{"formula": "rhombohedral lithium metaniobate", "sg": "#161", "xc": "HSE06@PBE", "calculated energy gap [eV]": 5.45, "observed": "band gap = 4.0 eV (trigonal)"}
{"formula": "LiSbO3", "sg": "R-3", "xc": "vdW-DF-cx", "calculated energy gap [eV]": 2.38}
{"formula": "ordered W0.5Mo0.5InAs", "sg": "#12", "xc": "PBEsol", "volume per atom [Å^3/atom]": 17.5}
{"formula": "B2 LuAu", "case": "neutral Lu vacancy, 32-atom cell, Au-rich", "xc": "PET-OMat-S (machine-learned potential)", "ΔEf [eV]": 0.29}
{"formula": "ordered Hf0.5Zr0.5GeO4", "sg": "#82", "case": "substitutional Ga on the Ge site (site 2 of 2), 1 in 4", "xc": "PBEsol", "calculated largest gap near EF [eV]": 3.911, "calculated electronic gap between occupied and empty levels [eV]": 0.000}
{"formula": "BaPtSi3", "sg": "#107", "case": "substitutional Ca on the Ba site, 1 in 5", "xc": "r2SCAN", "electronic DOS in a window of about ±0.4 eV centered on the Fermi energy [states/eV per atom]": 0.305}
{"formula": "VMoSTe3", "sg": "#156", "xc": "HSEsol", "largest on-site spin moment [μB]": 1.396}
{"formula": "TaMo", "case": "slab cut parallel to the (010) plane, about 9 Å thick ({110} on the underlying cubic axes)", "xc": "PBE", "work function φ [eV]": 4.65}
{"formula": "Mo3CP2", "sg": "#155", "case": "(10-10) slab, 4.7 Å film", "xc": "PBEsol", "work function φ [eV]": 4.38}
{"formula": "ordered ZnS0.75Se0.25", "sg": "#156", "case": "(11-20) slab, 5.7 Å film", "xc": "HSE06", "calculated Eg (direct) [eV]": 3.752}
{"formula": "perovskite potassium trifluoromagnesate", "sg": "#221", "case": "neutral K vacancy, 40-atom cell, from the pure elements", "xc": "LDA", "remark": "doubtful: it includes the strain energy of another functional's geometry", "ΔEf [eV]": 7.21}
{"formula": "TiVO4", "sg": "#119", "case": "(100) slab, 5.7 Å film", "xc": "PBE", "electronic DOS in a window of about ±0.2 eV centered on the Fermi energy [states/eV per atom]": 0.255, "DOS spin polarization near EF [%]": 75.44, "largest on-site spin moment [μB]": 0.668}
{"formula": "ordered In0.5Al0.5P0.5As0.5", "sg": "#160", "case": "under -1.5% of biaxial strain in the (0001) plane (on the ordered crystal's own axes)", "xc": "PBEsol", "a [Å]": 4.014, "lattice constant c [Å]": 20.25}
{"formula": "Ta3GeSi5", "sg": "#5", "case": "(001) slab, 6.6 Å film", "xc": "PBEsol", "electronic DOS in a window of about ±0.2 eV centered on the Fermi energy [states/eV per atom]": 0.746}
{"formula": "ordered Ba0.5Sr0.5O", "case": "slab cut parallel to the (11-20) plane, about 8 Å thick ({110} on the underlying cubic axes), with Pb for the outermost Ba", "xc": "HSE06@PBE", "CBM depth below vacuum [eV]": 1.21}
{"formula": "InGaAsSb", "sg": "R3m", "case": "(11-20) surface, 6.4 Å film", "xc": "WC", "ionisation energy [eV]": 4.71}
{"formula": "zinc metasilicate (ZnSiO3)", "sg": "#72", "xc": "PBEsol", "a [Å]": 9.373, "b lattice parameter [Å]": 10.92, "lattice constant c [Å]": 5.497}
{"formula": "TaWS4", "sg": "#8", "case": "neutral Ta self-interstitial, 36-atom cell", "xc": "optB88-vdW", "electronic DOS in a window of about ±0.4 eV centered on the Fermi energy [states/eV per atom]": 0.132}
{"formula": "KAgSb2S4", "sg": "#5", "case": "(100) slab, 13.6 Å film", "xc": "r²SCANh", "CBM depth below vacuum [eV]": 3.07}
{"formula": "InAlCTe", "sg": "#160", "case": "(11-20) slab, 5.8 Å film", "xc": "PBE", "calculated Eg (direct) [eV]": 0.476}
{"formula": "beta-carborundum", "case": "substitutional Ga on the Si site, 1 in 16", "xc": "r2SCAN", "energy of substitution [eV]": 2.63}
{"formula": "WMoTe2S2", "case": "sheet", "xc": "rSCAN", "electronic DOS in a window of about ±0.4 eV centered on the Fermi energy [states/eV per atom]": 0.241}
{"formula": "MgCd3O4", "sg": "Cm", "case": "(010) surface, 8.9 Å film", "xc": "PBE", "CBM depth below vacuum [eV]": 4.79}
{"formula": "PbSi3O8", "sg": "#5", "case": "neutral F interstitial, 24-atom cell, from the pure elements", "xc": "PBEsol", "ΔEf [eV]": 0.07}
{"formula": "ordered Ta0.4Nb0.6N", "sg": "#38", "case": "(010) slab, 7.4 Å film", "xc": "PET-MAD-S 1.6 (machine-learned potential)", "surface energy [J m-2]": 3.46}
{"formula": "Ag2CuAl2", "sg": "Immm", "case": "(001) surface, 20.4 Å film", "xc": "PW91", "remark": "doubtful", "electronic DOS in a window of about ±0.2 eV centered on the Fermi energy [states/eV per atom]": 0.422}
{"formula": "ordered W0.5Mo0.5S2", "sg": "#187", "case": "substitutional In on the Mo site, 1 in 4", "xc": "rev-vdW-DF2", "energy of substitution [eV]": 5.56}
{"formula": "ordered In0.5Al0.5P", "sg": "#26", "xc": "PBE", "remark": "doubtful: it includes the strain energy of another functional's geometry", "E_form [eV/atom]": -0.43}
{"formula": "HfZrTi2O8", "sg": "Cm", "xc": "MACE-MPA-0+D3(BJ) (machine-learned potential)", "volume per atom [Å^3/atom]": 13.1}
{"formula": "Y2CdS4", "sg": "#141", "case": "substitutional In on the Cd site, 1 in 4", "xc": "r²SCAN+SOC", "remark": "doubtful: it includes the strain energy of another functional's geometry", "energy of substitution [eV]": 0.69}
{"formula": "Mg2ZnSTe2", "sg": "P3m1", "case": "neutral Te vacancy (next to 4 Mg), 24-atom cell, from the pure elements", "xc": "PBE", "ΔEf [eV]": 3.18}
{"formula": "wurtzite indium monoarsenide", "case": "(11-20) slab, 6.5 Å film", "xc": "LDA", "ionisation energy [eV]": 5.39, "observed": "InAs (F-43m): ionisation energy = 5.31 eV (photothreshold)"}